First-principles data

- ZrSiO4 [I41/amd], P on Si's site next to a vacancy of Si, charge 0, spin 1/2, about Cs symmetry, nucleus: Zr with 8 O at 2.11 to 2.27 Å, 4.83 Å from the atom with the most spin: PBEsol on HSE06 geometries (remark: the isotropic part lacks core polarization) ⁹¹Zr anisotropic hyperfine coupling constant b (A∥ = a + 2b) 0.02 MHz
- monoclinic ZrO2 [P21/c], Sr on Zr's site next to a vacancy of O, charge +1, spin 1/2, on the O site with 3 Zr at a mean 2.09 Å, about C1 symmetry, nucleus: Zr with 7 O at 2.02 to 2.38 Å, 2.34 Å from the atom with the most spin: hybrid DFT (HSE06) (remark: this charge is never the stable one; the isotropic part lacks core polarization) ⁹¹Zr anisotropic hyperfine coupling constant b (A∥ = a + 2b) -0.93 MHz
- HfZrO<sub>4</sub> (hafnium zirconium oxide) [Pc], fluorine–fluorine defect pair (F<sub>O</sub>–F<sub>O</sub>), polar orthorhombic phase, Hf and Zr in alternate (001) planes, charge +1, spin 1/2, on the O site with 1 Hf and 2 Zr at a mean 2.11 Å and the O site with 2 Hf and 1 Zr at a mean 2.11 Å, about C1 symmetry, nucleus: Zr with 7 O at 2.03 to 2.30 Å, 3.47 Å from the atom with the most spin: hybrid DFT (HSE06) (remark: hardly checked against measurements for such a metal; this charge is never the stable one; the orbital term is left out, and may be large; the isotropic part lacks core polarization) ⁹¹Zr anisotropic hyperfine coupling constant b (A∥ = a + 2b) 0.63 MHz
- wurtzite AlN [P63mc], Hf on Al's site next to Zr on Al's site, charge +1, spin 1/2, about C1 symmetry, nucleus: Zr with 4 N at 2.04 to 2.10 Å, part of the defect and with the most spin: hybrid DFT (HSE06) (remark: hardly checked against measurements for such a metal; the orbital term is left out, and may be large; the isotropic part lacks core polarization) ⁹¹Zr anisotropic hyperfine coupling constant b (A∥ = a + 2b) -27.0 MHz
- monoclinic HfO<sub>2</sub>, lutetium–zirconium defect pair (Lu<sub>Hf</sub>–Zr<sub>Hf</sub>), charge 0, spin 1/2, about C1 symmetry, nucleus: Zr with 7 O at 2.01 to 2.27 Å, part of the defect, 3.8 Å from the atom with the most spin: hybrid DFT (HSE06) (remark: the isotropic part lacks core polarization) ⁹¹Zr anisotropic hyperfine coupling constant b (A∥ = a + 2b) -0.08 MHz
- alpha-quartz O<sub>2</sub>Si, phosphorus–zirconium defect pair (P<sub>Si</sub>–Zr<sub>Si</sub>), charge 0, spin 1/2, about C1 symmetry, nucleus: Zr with 5 O at 1.92 to 2.76 Å, part of the defect, 3.15 Å from the atom with the most spin: PBEsol on HSE06 geometries (remark: this charge is never the stable one; the isotropic part lacks core polarization) ⁹¹Zr anisotropic hyperfine coupling constant b (A∥ = a + 2b) 0.32 MHz